First-principles data

Crystal	Space group	Method	Result
Al4Mn3	C2/m	r²SCAN	net spin moment 0.00 Bohr magnetons per atom
Au2PtLa8	C2/m	r²SCAN	nearest-neighbour bond length d(La–Au) 3.01 Å; nearest-neighbour bond length d(La–Pt) 3.09 Å
Au12Pd3Mn	P4/mmm	r²SCAN	electronic density of states N(EF) with SO coupling 0.35 per eV per atom
Nb3S4	P63/m	r²SCAN	absorption cross section per unit volume of a small sphere in water from 400 to 700 nm 14 μm²/μm³; absorption cross section per unit volume of a small sphere in water from 700 to 1350 nm 4.3 μm²/μm³
Ba2CuS3	Immm	r2SCAN+rVV10	nearest-neighbour bond length d(Cu–S) 2.29 Å; nearest-neighbour bond length d(Ba–S) 3.10 Å
Ga3Ca7N2	Cmmm	r²SCAN	bulk modulus B 49 GPa
AlAgPd14	Amm2	r²SCAN	enthalpy of formation -0.14 eV per atom
AlCr2Si3	P4mm	r²SCAN	average volume of chromium atoms by Bader partitioning 11.9 Å^3; average volume of aluminum atoms by Bader partitioning 6.4 Å^3; average volume of silicon atoms by Bader partitioning 14.2 Å^3
NiV3Zr2	P63/mmc	r²SCAN	magnitude of e²qQ/h at the V site 3.27 MHz; highest pure quadrupole resonance frequency of vanadium 0.702 MHz; Vzz at the Ni nucleus -2.17 ×10²¹ V/m²; ηQ(Ni) 0.18; magnitude of e²qQ/h at the Ni site 8.50 MHz; highest pure quadrupole resonance frequency of nickel 4.27 MHz
ordered W0.25Mo0.75B	Amm2	r²SCAN	calculated band gap with SOC 0.00 eV
Sn2Sc2Y2N	I4/mmm	r²SCAN	number of electrons in occupied 5p states per Sn atom 3.3; tin 5p band centre (filled states only, Fermi level at zero) -2.29 eV; number of electrons in occupied 2p states per N atom 4.2; nitrogen 2p band centre (filled states only, Fermi level at zero) -4.22 eV
Fe2Ge	I4/mmm	r²SCAN	Vzz at the Fe nucleus -3.17 ×10²¹ V/m²; ηQ(Fe) 0.00; Vzz at the Ge nucleus -6.44 ×10²¹ V/m²; ηQ(Ge) 0.00; magnitude of e²qQ/h at the Ge site 30.5 MHz; highest pure quadrupole resonance frequency of germanium 5.09 MHz
TiBaF6	R-3	HSE06	calculated minimum direct band gap 7.24 eV; calculated band gap with SOC 7.19 eV
ZnHfSc	I4mm	r²SCAN	color coordinate L* 76; redness (a*) 1; CIE 1976 b* coordinate 0.00; colour coordinate C* (CIELAB) 1
AuNb4C2Sb	P-6m2	r²SCAN	optical reflectivity R at 450 nm 51 %; optical reflectivity R at 550 nm 53 %; optical reflectivity R at 633 nm 56 %; optical reflectivity R at 650 nm 57 %
YSc2AgN	P4/mmm	r²SCAN	wavelength of the reflectance dip 410 nm; R at the reflectance dip 33 %